First-principles data

| crystal | symmetry | case | method | remark | result |
|---|---|---|---|---|---|
| WMoS3Se | - | neutral S-on-W antisite in a sheet, 36-atom cell | GGA-PBEsol | doubtful | electron affinity 5.0 eV |
| NpAsTe | P4/nmm | - | GGA-PBEsol | - | N(E) within ~0.2 eV of E_F 2.624 states/eV per atom; spin polarization P close to the Fermi level 92.37 %; maximum atom-resolved spin moment 3.402 μ_B |
| AcOH | R-3m, #166 | - | HISS | - | calculated energy gap 4.9 eV |
| EuFe2P2(101) slab | I4/mmm, #139 | 7.1 Å thick layer | GGA-PBEsol | - | average nearest-neighbour interatomic distance 2.316 angstrom; slab thickness between the outermost nuclei 6.069 angstrom; minimum interatomic distance 2.129 angstrom |
| Ta4Cu3 | P6/mmm, #191 | - | WC | - | N(E) within ~0.4 eV of E_F 0.824 states/eV per atom |
| Ti2MoAl | - | (110)-oriented film, ~14 Å thick, outermost Ti replaced by W | mBEEF | - | N(E) within ~0.2 eV of E_F 0.636 states/eV per atom |
| LaYAgAl | P4mm, #99 | - | r²SCAN | - | N(E) within ~0.4 eV of E_F 0.660 states/eV per atom |
| ullmannite-type IrSbSe | P213, #198 | - | evGW0@PBEsol | - | calculated direct band gap 1.906 eV |
| Ca2ScO3 | - | (001)-oriented film, around 10 Å thick, {110} surface in the parent cubic setting | HSE12s | - | N(E) within ~0.2 eV of E_F 0.240 states/eV per atom |
| 2H-BaNiO3 | P63/mmc | (11-20) surface, 8.4 Å film | HSE06 | - | valence band maximum below the vacuum level 6.4 eV |
| IrBi2(001) slab | C2/m, #12 | 11.4 Å thick layer | r²SCAN | - | N(E) within ~0.2 eV of E_F 0.483 states/eV per atom |
| MgWO4 | C2/c | sheet, 2 layers | vdW-DF-cx | - | valence band maximum below the vacuum level 8.3 eV |
| MgZn2O3 | C2221 | (110) surface, 12.9 Å film | HSE06 | - | electron affinity 4.1 eV |
| MgNiSi | Pnma | Co substituting for Ni, 1 in 8 | r²SCAN | - | N(E) within ~0.4 eV of E_F 0.347 states/eV per atom |
| ScAg2Zn | P4mm, #99 | - | N12 | doubtful: it includes the strain energy of another functional's geometry | formation energy from the elements -0.1 eV/atom |
| InGa3Al3Sb7 | P1 | neutral Sb vacancy (site 5 of 7), 28-atom cell | r²SCAN | doubtful | cell spin magnetic moment 0.444 μ_B; maximum atom-resolved spin moment 0.069 μ_B |
| FeNbF6 | Fm-3m, #225 | V_{Nb}^×, pure-element reservoirs, 32-atom supercell | r2SCAN+rVV10 | doubtful: the run may have ended in a false, metastable or unconverged electronic or spin state | E_f 6.0 eV |
| Mo4ReS9Te | Cm | - | r2SCAN+D3(BJ) | - | V/N 19 A^3/atom |
| In4Ga3P7 | R3m | Si substituting for P (site 7 of 7), 1 in 21 | LDA | - | calculated largest E_g near the Fermi energy 0.202 eV; calculated ε(lowest unoccupied) − ε(highest occupied) 0.000 eV |
| Ni3In4(001) slab | C2/m, #12 | 4.9 Å thick layer | MACE-MPA-0 (machine-learned potential) | - | surface energy per unit area 0.9 J m-2 |
| Cu2Nb8O21 | C2/m, #12 | Ge_{O} (site 3 of 8), substitution level 1/21 | HSE06 | - | cell parameter a 11.06 angstrom; unit-cell parameter b 6.413 angstrom; lattice parameter c 10.12 angstrom; change in cell volume per atom 4.337 % |
| Cs2MoOBr5(100) slab | I4mm, #107 | 3.7 Å thick layer | r²SCAN | - | magnetic moment 0.1 μB per atom |
| La2Pt3InGe4 | P-4m2, #115 | La_{Pt}^× (4-fold site), pure-element reservoirs, 30-atom supercell | r2SCAN+SOC | doubtful: it includes the strain energy of another functional's geometry | E_f 2.2 eV |
| VPd2Cu(110) slab | P4/mmm, #123 | 9.6 Å thick layer | vdW-DF3-opt1 | - | workfunction 4.9 eV |
| PbCd4Te5 | Imm2, #44 | - | MS2 | - | calculated direct band gap 1.566 eV |
| CsKSnF6 | C2, #5 | - | r²SCAN | - | calculated energy gap 6.4 eV |
| La2AgCu4Ge3 | P-4m2 | neutral La vacancy, 30-atom cell, from the pure elements | HSE06 | doubtful: it includes the strain energy of another functional's geometry | E_f 4.7 eV |
| B1 PbSe | - | - | GGA-PBEsol | - | calculated ε(lowest unoccupied) − ε(highest occupied) 0.167 eV |
| SrBiO2Br | P21/m, #11 | Sb_{Bi}, substitution level 1/6 | r²SCAN | doubtful: the cell isn't fully relaxed | calculated largest E_g near the Fermi energy 3.742 eV; calculated ε(lowest unoccupied) − ε(highest occupied) 3.742 eV |
| Ir4CoAl5 | P4/mmm | (110) surface, 8.4 Å film | GGA-PBEsol | - | workfunction 5.1 eV |
| CaRh2In | R-3m | - | r²SCAN | - | N(E) within ~0.4 eV of E_F 0.756 states/eV per atom |
| CaMg2Rh | Cmcm | neutral Ca vacancy, 32-atom cell | GGA-PBEsol | - | N(E) within ~0.4 eV of E_F 0.472 states/eV per atom |